First-principles data

When magnesium copper gallium sulfide (Mg2CuGaS4) [I-42m] is calculated with HSE06, the calculated energy gap is 3.0 eV. We ran TPSSh on InGeCrF6 [P3] (under uniaxial strain of -0.75% in the [11-20] direction) and found that its calculated energy gap is 3.0 eV. We ran HSE06 on Cu2GeSSe2 [Cmc21] ((010)-plane biaxial strain: +2.4%, cell clamped out of plane) and found that its calculated energy gap is 0.9 eV. When hafnium titanium nitride (Hf3TiN3) [R3m] is calculated with optB88-vdW, the calculated energy gap is 0.0 eV. When VWO5 [P4/n] is calculated with r2SCAN+D3(BJ)-ATM, the calculated energy gap is 1.2 eV. We ran GGA-PBEsol on ordered In0.25Ga0.5Al0.25As [Cm] and found that its calculated energy gap is 0.4 eV. We ran HSE06 on scandium tin selenide (Sc2SnSe4) [Fd-3m] and found that its calculated energy gap is 1.2 eV. We ran BEEF-vdW on NbCrCo [Imma] (at 12 GPa) and found that its calculated energy gap is 0.0 eV.